rhombohedral Zn$_{6}$S$_{3}$Se$_{2}$Te (space group R3m)
functional: DFT-PBEsol
heat of formation: -0.65 eV per atom

rhombohedral Ru$_{3}$Co$_{2}$Si$_{5}$ (space group R$\bar{3}$m)
functional: DFT-PBEsol
heat of formation: -0.55 eV per atom

rhombohedral BaGe$_{7}$P$_{12}$ (space group R$\bar{3}$)
functional: DFT-PBEsol
heat of formation: -0.19 eV per atom

monoclinic Hf$_{2}$Ti$_{2}$SnS$_{10}$ (space group C2/m)
functional: MS1
remark: doubtful: it includes the strain energy of another functional's geometry
heat of formation: -1.25 eV per atom

cubic V$_{6}$NiGe (space group Pm$\bar{3}$)
functional: SevenNet-l3i5 (machine-learned potential)
heat of formation: -0.24 eV per atom

triclinic CH$_{8}$N$_{4}$O$_{4}$Se (space group P$\bar{1}$)
functional: r2SCAN+D4
remark: doubtful: it includes the strain energy of another functional's geometry
heat of formation: -0.51 eV per atom

Mg2Al2ZnS6 (space group C2/m)
functional: SCAN
remark: doubtful: it includes the strain energy of another functional's geometry
heat of formation: -1.29 eV per atom

rhombohedral HfZr$_{3}$TiO$_{10}$ (space group R3m)
functional: DFT-r2SCAN
heat of formation: -3.62 eV per atom